LiLuNiSn intermetallic (space group F-43m, cubic)
functional: DFT (r2SCAN)
E_above_hull: 0.0 meV per atom
atomization energy per atom: 4.05 eV atom⁻¹
theoretical density: 9.02 g/cm³
formation energy with SOC: -0.593 eV atom⁻¹

potassium neptunium oxide KNp4O12 (space group Im-3m, cubic)
functional: DFT (r2SCAN)
volume magnetization μ_0M: 0.041 T

titanium niobium boride Ti3NbB4 (space group Amm2, orthorhombic)
functional: DFT (r2SCAN)
plasma frequency: 4.45 eV
square root of the mean-square Fermi velocity: 4.31 ×10⁵ m/s
ρ_0λ product: 11.0 ×10⁻¹⁶ Ω m²
lowest Drude plasma frequency: 3.43 eV
ω_p,max: 5.92 eV
resistivity scaling figure of merit ρλ for the best axis: 6.24 ×10⁻¹⁶ Ω m²

Co5In (space group Cmmm)
functional: DFT (r2SCAN)
principal EFG component V_zz at the In site: 0.63 ×10²¹ V/m²
In quadrupolar asymmetry parameter η_Q: 0.27
magnitude of the In quadrupole coupling constant: 11.8 MHz
highest-frequency In NQR line: 1.96 MHz

Ge2P2S6 (space group P21/c, monoclinic)
functional: DFT (r2SCAN)
E_above_hull: 46 meV per atom
atomization energy per atom: 3.50 eV atom⁻¹
theoretical density: 2.87 g/cm³

ScSe2S (space group Cmcm)
functional: r2SCAN+rVV10
bulk elastic modulus: 63 GPa

BaZnSn2 intermetallic (space group Cmcm, orthorhombic)
functional: DFT (r2SCAN)
Ba 5p orbital occupancy per atom: 6.0
band center ε_5p − E_F of occupied Ba states: -14.00 eV
Zn 3d orbital occupancy per atom: 10
band center ε_3d − E_F of occupied Zn states: -7.77 eV
Sn 5s orbital occupancy per atom: 1.6
band center ε_5s − E_F of occupied Sn states: -7.42 eV

Ba2Mg3In intermetallic (space group R-3m, rhombohedral)
functional: DFT (r2SCAN)
remark: metallic, and in good metals electrons carry most of the heat
bulk modulus divided by modulus of rigidity: 1.62
longitudinal speed of sound: 3.51 km/s
transverse elastic wave velocity v_t: 2.04 km/s
average acoustic velocity: 2.26 km/s
Debye temperature θ_D: 211 K
minimum phonon thermal conductivity: 0.41 W/mK